DFT results

According to r²SCAN, MoTiN (P4/nmm) has an electronic density of states near the Fermi level (within about 0.2 eV) of 0.563 states/eV per atom.